HSE06 predicts that a (0 1 0)-oriented La2Fe2Al2C surface (C2/m) (8.4 Å film) has a work function of 3.71 eV.

r2SCAN+rVV10 gives a sheet of AuTlBr4 (C2/m) (1 layer) a mean distance to the nearest neighbour of 2.606 Å, a height between the outermost atoms of 3.482 Å, a lattice constant a of 4.165 Å and a lattice constant b of 7.391 Å.

HSE03 predicts that Sc2NbZn (P4/mmm) has a density of states within about 0.2 eV of the Fermi level of 0.614 states/eV per atom and a mean Fermi velocity of 3.964 10⁵ m/s.

r2SCAN gives a (10-10)-oriented Sc3RuGa2Al3 surface (P-62m) (11.4 Å film) a surface energy of 1.67 J/m².

LDA gives a (1 1 1)-oriented Fe surface (Fm-3m) (5.9 Å film) (remark: doubtful) a magnetic moment of 0.00 μB per atom.

PBEsol gives PtSTe (P21/m) a density of states within about 0.4 eV of the Fermi level of 0.338 states/eV per atom.

WC predicts that CaMgMo2O8 (P422) (remark: doubtful: the cell and its end members may not have kept one structure) has an energy of mixing from CaMoO4 and MgMoO4 in the P4/nbm structure of 15.22 meV/atom.

rev-vdW-DF2 gives a (10-10)-oriented La2RhAs2 surface (P63/mmc) (11.0 Å film) a density of states within about 0.2 eV of the Fermi level of 0.607 states/eV per atom.

PBEsol predicts that HfPtPdCu (I-4m2) has a bulk modulus of 205 GPa.

PBEsol predicts that TaMo2N3 (P-31m) has an elastic constant C33 of 827.5 GPa, an elastic constant C44 of 276.5 GPa, a Poisson's ratio (Hill average) of 0.252, a longitudinal speed of sound in a polycrystal of 7.617 km/s, a transverse speed of sound in a polycrystal of 4.387 km/s and an elastic Debye temperature of 671.8 K.

PBE0 gives As substituting for S in K2CuVS4 (Fddd) (1 in 16) a calculated widest gap near the Fermi level of 1.856 eV, a calculated gap between filled and empty levels of 1.856 eV, a net spin moment of the cell of 1 μB and a largest spin moment on one atom of 0.347 μB.

GAM predicts that Hf2CuAuZn8 (Immm) has a density of states within about 0.4 eV of the Fermi level of 0.360 states/eV per atom.

MS0 gives a neutral In vacancy in a sheet of InNbO3 (30-atom cell) (remark: doubtful: differences from other cells or methods may come from unequal k-meshes, smearings or other settings) a largest spin moment on one atom of 0.395 μB.

r2SCAN gives AgIBr2 (C2/m) a lattice constant a of 7.540 Å, a lattice constant b of 4.222 Å and a lattice constant c of 8.024 Å.

AM05 gives a (0 0 1)-oriented α-Mg2C3 surface (5.6 Å film) (remark: doubtful: it includes the strain energy of another functional's geometry) a surface energy of 1.15 J/m².

r2SCAN-L predicts that CoAuSn2 (P-3m1) has a density of states within about 0.4 eV of the Fermi level of 0.588 states/eV per atom.

r2SCAN+SOC predicts that the (100) surface of Zr2AuAl2 (P4/mbm) (13.1 Å film) (remark: doubtful: it includes the strain energy of another functional's geometry) has a surface energy of 1.90 J/m².

optPBE-vdW predicts that a neutral Al-on-Pt antisite (4-fold site) in La2Pt3Al4Sn (P-4m2) (30-atom cell) has a density of states within about 0.4 eV of the Fermi level of 0.551 states/eV per atom.

HSE06 gives TiTaNbRh (P4mm) (remark: doubtful: it includes the strain energy of another functional's geometry) a formation energy of -0.44 eV per atom.

PBEsol gives Ti3Ru2Au (P4/mmm) a density of states within about 0.4 eV of the Fermi level of 0.748 states/eV per atom.

HSE06 gives Ta2Ti3NbW8Cr2 (Pm) (remark: doubtful: it includes the strain energy of another functional's geometry) an energy of mixing from TaNb2W4Cr and TaTi2W4Cr in the R-3m structure of -2.327 meV/atom.

optPBE-vdW gives the (10-10) surface of CuAuO2 (P63/mmc) (7.7 Å film) a magnetic moment of 0.00 μB per atom.

HISS gives a (0001)-oriented Ag3ZnIn3 surface (P63/mmc) (11.1 Å film) a density of states within about 0.2 eV of the Fermi level of 0.348 states/eV per atom.

DD-r2SCANH gives KAgCO3 (Ibca) a calculated widest gap near the Fermi level of 5.482 eV and a calculated gap between filled and empty levels of 5.482 eV.

MVS predicts that the (100) surface of Nb2S (P4/nmm) (8.3 Å film) has a density of states within about 0.2 eV of the Fermi level of 0.568 states/eV per atom.

PBEsol predicts that substitutional gold on the mercury site (site 3 of 3) in Cd2Hg3Zn2Te7 (P1) (1 in 6) has a substitution energy of 0.70 eV.

vdW-DF-cx predicts that the (100) surface of LuScO3 (Pnma) (8.4 Å film) (remark: doubtful: it includes the strain energy of another functional's geometry) has a surface energy of 1.64 J/m².

HSE06 predicts that YIr3AlB (P63/mmc) has a volume of 15.1 Å³ per atom.

r2SCAN gives YScSn (P4/nmm) a lattice constant a of 4.418 Å and a lattice constant c of 8.155 Å.

r2SCAN predicts that Cd3Al2GaAs3Se3 (Cm) has a hole mass (harmonic mean over directions) of 0.216 m_e, a shear modulus (Hill average) of 28.42 GPa, a Young's modulus (Hill average) of 74.00 GPa, an energy of mixing from CdAlAsSe and CdGaAsSe in the R3m structure of 0.970 meV/atom, a Poisson's ratio (Hill average) of 0.302 and a longitudinal speed of sound in a polycrystal of 4.468 km/s.

PBEsol gives a sheet of InSiTeS2 a hole mass (harmonic mean over directions) of 0.602 m_e.

WC predicts that Rb3BiS4 (I-43m) has a hole mass (harmonic mean over directions) of 2.181 m_e.